{"compound": "scandium sulfide (Sc3S2)", "space_group": "R-3m", "system": "[0001] axis strained uniaxially by +2.4%", "method": "SevenNet-l3i5 (machine-learned potential)", "E_strain [meV/atom]": 2.933, "stress along the uniaxial loading direction (positive for tension) [GPa]": 2.037}
{"compound": "2H delafossite silver aluminum oxide", "system": "[0001] axis strained uniaxially by +2%", "method": "DFT (LDA)", "E_strain [meV/atom]": 6.682, "stress along the uniaxial loading direction (positive for tension) [GPa]": 9.816}
{"compound": "insoluble anhydrite (calcium sulphate)", "system": "[100] axis strained uniaxially by -1.6%", "method": "DFT (r2SCAN)", "E_strain [meV/atom]": 1.385, "stress along the uniaxial loading direction (positive for tension) [GPa]": -2.239}
{"compound": "NaLuS2 (sodium lutetium sulfide)", "space_group": "R-3m", "system": "+3% equibiaxial strain in (0001), other strain components zero", "method": "AM05", "E_strain [meV/atom]": 15.58, "mean in-plane stress σ_∥ (positive = tensile) [GPa]": 3.716}
{"compound": "hexagonal Gd2O3", "space_group": "P-3m1", "system": "+1.12% shear strain between [1-100] and [0001]", "method": "rigid-ion Morse (force field)", "E_strain [meV/atom]": 0.335, "shearing stress [GPa]": 0.646}
{"compound": "Al3PAs2", "space_group": "P6_3mc", "system": "-3% strain along [1-100], no Poisson relaxation", "method": "PET-OMAD-S+D3(BJ) (machine-learned potential)", "E_strain [meV/atom]": 8.191, "stress along the uniaxial loading direction (positive for tension) [GPa]": -4.136}
{"compound": "CdZn2In2O6", "space_group": "R3m", "system": "+1.5% biaxial strain in the (11-20) plane", "method": "DFT (PBEsol)", "E_strain [meV/atom]": 3.191, "mean in-plane stress σ_∥ (positive = tensile) [GPa]": 2.562}
{"compound": "FeB-type titanium monosilicide", "system": "(001) plane strained biaxially by -0.5%", "method": "SevenNet-l3i5 (machine-learned potential)", "E_strain [meV/atom]": 0.689, "mean in-plane stress σ_∥ (positive = tensile) [GPa]": -1.488}